When B2 TiRu (Pm-3m) (-4.5% uniaxial strain along [111]) is calculated with OFR2, the density of states within about 0.2 eV of the Fermi level is 0.237 states/eV per atom, the mean Fermi velocity is 7.332 10⁵ m/s, the energy relative to the unstrained cell is 25.89 meV/atom and the uniaxial stress, positive in tension is -13.11 GPa.

When Ba2SrAu (P4/mmm) is calculated with WC, the density of states within about 0.2 eV of the Fermi level is 1.074 states/eV per atom and the mean Fermi velocity is 3.122 10⁵ m/s.

When YZn (Cmcm) (on the lattice of YAl) is calculated with HSE06 (remark: doubtful: it relaxed to a cell whose proportions differ from the given one's by over 8%), the density of states within about 0.2 eV of the Fermi level is 0.890 states/eV per atom and the mean Fermi velocity is 3.452 10⁵ m/s.

We ran PBEsol on Cr3MnIn2 (P4mm) (remark: doubtful) and found that its density of states within about 0.2 eV of the Fermi level is 0.929 states/eV per atom, its spin polarisation near the Fermi level is 3.07 %, its shear modulus (Hill average) is 70.26 GPa, its Young's modulus (Hill average) is 171.4 GPa, its elastic constant C11 is 179.9 GPa and its elastic constant C12 is 56.33 GPa.

We ran optB88-vdW on Rh5Au (P4/mmm) (on the lattice of Pt5Au) and found that its density of states within about 0.2 eV of the Fermi level is 1.722 states/eV per atom.

When Ti4AuSnC2 (P-6m2) is calculated with r2SCAN+SOC, the density of states within about 0.2 eV of the Fermi level is 0.589 states/eV per atom.

When Li2PdIn (F-43m) is calculated with LDA, the density of states within about 0.2 eV of the Fermi level is 0.361 states/eV per atom and the mean Fermi velocity is 8.979 10⁵ m/s.

When Hf3ON (R3m) (on the lattice of Hf3CN) is calculated with OFR2, the density of states within about 0.2 eV of the Fermi level is 0.379 states/eV per atom.

When Mn3Pd (Pm-3m) is calculated with HISS, the density of states within about 0.2 eV of the Fermi level is 0.339 states/eV per atom, the spin polarisation near the Fermi level is -44.55 % and the largest spin moment on one atom is 3.937 μB.

When PdCoO2 delafossite (+1.6% biaxial strain in the (10-10) plane, other dimensions held) is calculated with r2SCAN+SOC, the density of states within about 0.2 eV of the Fermi level is 0.142 states/eV per atom, the energy relative to the unstrained cell is 9.413 meV/atom and the mean in-plane stress, positive in tension is 8.855 GPa.

We ran HSE06 on La2PtPdP2 (P-6m2) and found that its density of states within about 0.2 eV of the Fermi level is 0.181 states/eV per atom, its shear modulus (Hill average) is 53.29 GPa, its Young's modulus (Hill average) is 138.8 GPa, its elastic constant C11 is 217.9 GPa, its elastic constant C12 is 96.59 GPa and its elastic constant C13 is 72.12 GPa.

We ran PBEsol on VCu (Cmmm) and found that its density of states within about 0.2 eV of the Fermi level is 1.098 states/eV per atom and its mean Fermi velocity is 2.700 10⁵ m/s.

When NbMo2Pt (Ama2) is calculated with r²SCAN, the density of states within about 0.2 eV of the Fermi level is 1.090 states/eV per atom.

When SiSn (R-3m) is calculated with HSE06, the density of states within about 0.2 eV of the Fermi level is 0.136 states/eV per atom.

When Ti3MoRu2 (P4/mmm) is calculated with r2SCAN+rVV10, the density of states within about 0.2 eV of the Fermi level is 0.652 states/eV per atom.

We ran PBEsol+SOC on ordered Hf0.5Ti0.5Sn (P4/mmm) and found that its density of states within about 0.2 eV of the Fermi level is 0.562 states/eV per atom and its mean Fermi velocity is 4.183 10⁵ m/s.